First-principles data

We ran PBEsol on HSE06 geometries on the complex formed by a Si atom occupying an As lattice site and an O atom occupying an As lattice site (Si_As–O_As) in zincblende GaAs (charge -1, spin 1/2, about C1 symmetry, nucleus: Ga with 4 As at 2.44 to 2.46 Å, 4.03 Å from the atom with the most spin) (remark: this charge is never the stable one) and found that its atomic spin population (Voronoi partitioning) is 0.024 electrons. We ran HSE06 on the complex formed by a Si-on-C antisite defect and a B atom occupying a C lattice site (Si_C–B_C) in 4H-SiC (space group P6_3mc, #186) (4H polytype, charge 0, spin 1/2, on the quasi-cubic site of C and the quasi-cubic site of C, about C1 symmetry, nucleus: Si with 2 C at 1.85 Å, 1 B at 1.92 Å and 1 Si at 2.19 Å, 1.92 Å from the atom with the most spin) and found that its atomic spin population (Voronoi partitioning) is 0.121 electrons, its integrated s spin density inside the atomic PAW sphere is 0.002 electrons, its site-projected net spin of p character (PAW sphere) is 0.064 electrons and its d-projected spin magnetization within the atom's PAW sphere is 0.014 electrons. We ran HSE06 on the complex formed by a vacancy on the O sublattice and a La atom occupying a Hf lattice site (V_O–La_Hf) in ordered Hf0.5Zr0.5O2 (space group Pc, #7) (polar orthorhombic phase, Hf and Zr in alternate (001) planes, charge +2, spin 1/2, on the O site with 2 Hf and 1 Zr at a mean 2.11 Å, about C1 symmetry, nucleus: La with 8 O at 2.28 to 3.24 Å, part of the defect, 4.7 Å from the atom with the most spin) (remark: the defect's images may have set the spin's place) and found that its atomic spin population (Voronoi partitioning) is 0.010 electrons, its integrated s spin density inside the atomic PAW sphere is 0.001 electrons, its site-projected net spin of p character (PAW sphere) is 0.007 electrons and its f-orbital spin population in the atom's PAW sphere is 0.002 electrons. When the complex formed by a Mg atom occupying a Hf lattice site and a La atom occupying a Hf lattice site (Mg_Hf–La_Hf) in ferroelectric orthorhombic HfO2 (charge 0, spin 1/2, about C1 symmetry, nucleus: Hf with 7 O at 2.03 to 2.26 Å, 2.11 Å from the atom with the most spin) is calculated with HSE06 (remark: the electron may be partly the host's own), the atomic spin population (Voronoi partitioning) is -0.015 electrons, the integrated s spin density inside the atomic PAW sphere is -0.001 electrons, the site-projected net spin of p character (PAW sphere) is -0.001 electrons and the d-projected spin magnetization within the atom's PAW sphere is -0.016 electrons. When the complex formed by an O interstitial and an Al atom occupying an Y lattice site (O_i–Al_Y) in C-type Y2O3 (charge +1, spin 1/2, on the Y site with 6 O at a mean 2.28 Å, about C1 symmetry, nucleus: Y with 7 O at 2.23 to 2.51 Å, 2.25 Å from the atom with the most spin) is calculated with HSE06 (remark: this charge is never the stable one), the atomic spin population (Voronoi partitioning) is -0.012 electrons, the integrated s spin density inside the atomic PAW sphere is -0.001 electrons, the site-projected net spin of p character (PAW sphere) is -0.006 electrons, the d-projected spin magnetization within the atom's PAW sphere is -0.014 electrons and the f-orbital spin population in the atom's PAW sphere is -0.001 electrons. We ran r2SCAN on HSE06 geometries on P on Si's site in ZrSiO4 (space group I41/amd) (charge 0, spin 1/2, about Cs symmetry, nucleus: P with 4 O at 1.52 to 1.55 Å, part of the defect, 3.69 Å from the atom with the most spin) (remark: this charge is never the stable one) and found that its atomic spin population (Voronoi partitioning) is 0.012 electrons. When Au on Si's site next to interstitial Na in diamond cubic Si (space group Fd-3m) (charge -1, spin 1/2, about C1 symmetry, nucleus: Si with 3 Si at 2.34 to 2.42 Å, 1 Au at 2.50 Å and 1 Na at 2.77 Å, with the most spin) is calculated with HSE06, the atomic spin population (Voronoi partitioning) is 0.272 electrons, the integrated s spin density inside the atomic PAW sphere is 0.024 electrons and the site-projected net spin of p character (PAW sphere) is 0.102 electrons. When a Mn atom occupying an Al lattice site (Mn_Al) in α-Al2O3 (space group R-3c, #167) (charge +1, spin 3/2, about C3 symmetry, nucleus: Al with 6 O at 1.85 to 1.97 Å, 3.49 Å from the atom with the most spin, mean of 3 alike) is calculated with HSE06, the atomic spin population (Voronoi partitioning) is 0.001 electrons. We ran DD-PBE0 on HSE06 geometries on a Ti atom occupying a Hf lattice site (Ti_Hf) in zircon-type HfSiO4 (charge -2, spin 1, about Cs symmetry, nucleus: Si with 4 O at 1.60 to 1.63 Å, 3.53 Å from the atom with the most spin) and found that its atomic spin population (Voronoi partitioning) is 0.004 electrons. We ran PBEsol on HSE06 geometries on a Zr atom occupying a La lattice site (Zr_La) in hexagonal La2O3 (charge 0, spin 1/2, about Cs symmetry, nucleus: La with 7 O at 2.37 to 2.95 Å, 3.57 Å from the atom with the most spin, mean of 2 alike) (remark: this charge is never the stable one) and found that its atomic spin population (Voronoi partitioning) is 0.070 electrons. We ran HSE06 on the complex formed by S on a lattice site and Ga on a lattice site (S_Ge–Ga_Ge) in diamond-cubic Ge (space group Fd-3m, #227) (at the measured lattice, charge 0, spin 1/2, about C3v symmetry, nucleus: Ge with 4 Ge at 2.45 to 2.46 Å, 3.94 Å from the atom with the most spin, mean of 6 alike) (remark: the cell is far too small for this state; sensitive to the k-mesh) and found that its atomic spin population (Voronoi partitioning) is 0.016 electrons, its integrated s spin density inside the atomic PAW sphere is 0.005 electrons, its site-projected net spin of p character (PAW sphere) is 0.003 electrons and its d-projected spin magnetization within the atom's PAW sphere is 0.001 electrons. We ran r2SCAN on HSE06 geometries on the complex formed by a N-on-O antisite defect and a C atom occupying a N lattice site (N_O–C_N) in Si2N2O (space group Cmc2_1, #36) (charge +1, spin 1/2, about C1 symmetry, nucleus: Si with 1 O at 1.61 Å, 2 N at 1.72 to 1.73 Å and 1 C at 1.89 Å, 2.93 Å from the atom with the most spin) and found that its atomic spin population (Voronoi partitioning) is 0.031 electrons.